An O atom (bonded to 1 In, 1 Ga and 1 Zn; 3.90 Å from the defect) at interstitial H (charge -1; as a hydroxyl; nearest metals In at 2.5 Å, In at 2.7 Å, Zn at 2.8 Å, In at 2.8 Å and In at 3.1 Å) in low-density amorphous structure of InGaZnO4 at 5.24 grams per cubic centimetre was studied in DFT-r2SCAN (remark: not checked against measurements; a learned potential made the glass; metals trap two of the electrons, and in HSE06 such forms are almost never as stable as charge +1; includes a lasting rearrangement of the glass; without the cell's charged background, about 0.2 eV higher per unit of positive charge; with the core hole its sign may differ), where its initial-state O 1s core-level binding energy shift relative to the O average in the defect-free film equals -0.20 eV and its initial-state chemical shift of the O 1s XPS binding energy from the same atom's defect-free value equals -0.21 eV.
Within rev-vdW-DF2, the reaction CH3C(CH)N* + O* → CH3C(C)N* + OH* on Co(0001) is found to have a TS C···H distance (bond cleavage) of 1.47 Å, a r(H···O) of the newly forming bond in the transition structure of 1.25 Å, a TS imaginary mode frequency with a frozen slab (absolute value) of 1589 cm⁻¹, a q_ads(TS), net Bader charge of -1.75 e and a ZPE correction to the forward barrier of -0.14 eV.
MoO2Br2 adsorbed on a full inhibitor layer of (dimethylamino)trimethylsilane (bound by SiMe3(NMe2) → SiC5H14N* + ½ H2; 2.0 per nm²) on bare Mo(110) slab (in-plane cell area 1.54 nm²) was studied in transition-state theory on rev-vdW-DF2//r2SCAN+rVV10 (remark: not checked against measurements; the inhibitors move aside, over an unknown barrier; with estimated vibrations), where its molecular desorption activation energy from the local Arrhenius slope at 400 °C equals 4.28 eV, its base-10 logarithm of the rate constant for desorption of the intact molecule in s⁻¹ at 250 °C equals -23.0, its base-10 logarithm of the rate constant for desorption of the intact molecule in s⁻¹ at 400 °C equals -13.8 and its base-10 logarithm of the rate constant for desorption of the intact molecule in s⁻¹ at 550 °C equals -8.0.
the gas-phase reaction [InH2Cl]2 → 2 InH2Cl was studied in r2SCAN-D4//PBE0-D3(BJ) (remark: not checked against measurements), where its dissociation enthalpy at 298 K equals 135.3 kJ mol⁻¹.
Within scalar-relativistic Hartree-Fock, an isolated Ti⁰–Y⁰ atom pair (ΔE = E_pair − ΣE_atom, lowest electronic state identified) (remark: not checked against measurements) is found to have an interatomic potential at 0.6 Å of 861.7 eV, an interatomic potential at 0.7 Å of 523.3 eV, an interatomic potential at 0.8 Å of 322.7 eV, an interatomic potential at 0.9 Å of 202.0 eV, an interatomic potential at 1 Å of 130.6 eV and an interatomic potential at 1.1 Å of 85.72 eV.
gaseous SiMeI (name: iodo(methyl)silicon) was studied in B2GP-PLYP-D3(BJ)//ωB97X-D3(BJ) (remark: not checked against measurements), where its vertical ionisation energy (VIE) equals 8.52 eV, its adiabatic ionization energy equals 8.16 eV, its electron affinity (vertical) equals 0.95 eV, its adiabatic electron affinity EA_ad equals 1.16 eV and its vertical detachment energy of the anion equals 1.26 eV.
Within transition-state theory on rev-vdW-DF2//r2SCAN+rVV10, tricarbonyl(1,3-cyclohexadiene)ruthenium adsorbed on a full inhibitor layer of bis(dimethylamino)dimethylsilane (bound by SiMe2(NMe2)2 + H* → SiC4H12N* + C2H7N; 2.1 per nm²) on amorphous SiO2 with 4.1 OH per nm² (1.45 nm² cell) (remark: not checked against measurements; one patch of a glass that a learned potential made; the slab has a lower form; with estimated vibrations) is found to have a molecular desorption activation energy from the local Arrhenius slope at 250 °C of 0.57 eV, a base-10 logarithm of the rate constant for desorption of the intact molecule in s⁻¹ at 150 °C of 11.2 and a base-10 logarithm of the rate constant for desorption of the intact molecule in s⁻¹ at 250 °C of 12.6.
A C atom (bonded to 3 C and Hf; one of 2 alike) of intact adsorbed Hf(MeCp)2Me(OMe) on surface-hydroxylated m-HfO2(-111) (2.3 OH_t and 2.3 OH_br per nm²) (0.76 nm⁻² coverage) was studied in PBEsol ΔSCF on r2SCAN+rVV10 geometries (remark: not checked against measurements), where its core-level C 1s binding-energy shift (relative to C bonded to 3 C and Hf in gaseous Hf(MeCp)2Me(OMe)) equals -0.33 eV.